First-principles data

Compound & Space group & Method & Result \\
\hline
monoclinic Mg$_2$MnSbO$_6$ & P2$_1$/m, #11 & r2SCAN+U & mean Bader basin volume V$_{Bader}$ of Mg 5.0 Å^3; mean Bader basin volume V$_{Bader}$ of Mn 7.9 Å^3; mean Bader basin volume V$_{Bader}$ of Sb 8.8 Å^3; mean Bader basin volume V$_{Bader}$ of O 12.9 Å^3 \\
potassium sodium plutonium bromide (K₂NaPuBr₆) & P2₁/c & r2SCAN+U & saturation magnetic polarisation J$_s$ 0.17 T \\
tremolite Ca$_2$Mg$_5$Si$_8$O$_{22}$(OH)$_2$ & - & r2SCAN & unsigned quadrupole coupling constant (QCC) of H 0.317 MHz; frequency of the uppermost H NQR line 0.238 MHz \\
monoclinic SnVO$_2$ & C2/m, #12 & HSE06 & calculated band-gap energy 0.00 eV \\
rhombohedral Pa$_2$O$_2$SeS$_2$ & R$\bar{3}$m, #166 & r2SCAN+rVV10 & V$_{zz}$(Se) 7.91 ×10²¹ V/m²; EFG asymmetry parameter η at the Se site 0.00; V$_{zz}$(S) 3.75 ×10²¹ V/m²; EFG asymmetry parameter η at the S site 0.00; unsigned quadrupole coupling constant (QCC) of S 6.29 MHz; frequency of the uppermost S NQR line 3.15 MHz \\
tetragonal GaZrMoO$_6$ & P4$_2$nm, #102 & r2SCAN+U & ΔH$_f$ -2.59 eV/atom \\
TlZnInS3 & P21/m & r2SCAN+rVV10 & electron effective mass m$_n$* (density of states) 0.99 m0; conduction-band effective DOS at 300 K 2.5e+19 cm⁻³; energy separation to the next conduction band 0.00 eV; m$_h$* 0.82 m0; hole density-of-states effective mass 2.7 m0; effective density of states in the valence band at 300 K 1.1e+20 cm⁻³ \\
tetragonal Ca$_3$Cu$_2$O$_4$Cl$_2$ & I4/mmm, #139 & r2SCAN+U & Cu 3d electron count per atom (filled states) 9.2; VBM-referenced center of mass of the occupied Cu 3d partial DOS -3.88 eV; O 2p electron count per atom (filled states) 5.3; VBM-referenced center of mass of the occupied O 2p partial DOS -2.69 eV; Cl 3p electron count per atom (filled states) 5.7; VBM-referenced center of mass of the occupied Cl 3p partial DOS -3.19 eV \\
rhombohedral Sc$_2$Zn$_{16}$Al & R3m, #160 & r2SCAN & V/N 15.0 Å3/atom \\
orthorhombic La$_5$AuSn$_2$ & Pbam, #55 & r2SCAN & La 5d electron count per atom (filled states) 2.1; E$_F$-referenced center of mass of the occupied La 5d partial DOS -1.56 eV; La 4f electron count per atom (filled states) 0.1; E$_F$-referenced center of mass of the occupied La 4f partial DOS -1.34 eV; Au 5d electron count per atom (filled states) 9.4; E$_F$-referenced center of mass of the occupied Au 5d partial DOS -5.20 eV \\
CsSrCrCl6 & P312 & r2SCAN+U+rVV10 & Cs 5p electron count per atom (filled states) 6.0; VBM-referenced center of mass of the occupied Cs 5p partial DOS -5.99 eV; Cr 3d electron count per atom (filled states) 4.4; VBM-referenced center of mass of the occupied Cr 3d partial DOS -1.72 eV; Cl 3p electron count per atom (filled states) 5.6; VBM-referenced center of mass of the occupied Cl 3p partial DOS -1.30 eV \\
Ba4Sr5Zn2 & P2/m & r2SCAN & ΔH$_f$ -0.02 eV/atom \\